CaAu2Sn7 intermetallic in I4/mmm, +2.25% [001] uniaxial strain; DFT-HSE06; DOS near EF (about ±0.2 eV): 0.379 states/eV per atom
Sc6CuTeSe in P-62c; DFT-r2SCAN; volume per atom: 20.9 Å^3/atom
C10H10Br4N2Zn in P21/c; HSE06+D3(BJ) (remark: doubtful); reciprocal of the direction-averaged inverse hole effective mass: 9.333 mₑ
GeSe in P63/mmc, under biaxial strain of -1.2% in the (10-10) plane; DFT-r2SCAN; c-axis length: 6.967 Å; ρ_calc: 5.637 g/cm³; ⟨dNN⟩: 2.813 Å; smallest first-neighbour distance of selenium: 2.813 Å; first-shell Se bond distance (max.): 2.842 Å; strain along the (10-10) plane normal: 1.155 %; vs measured: unstrained GeSe (Pnma): density = 5.6 g/cm³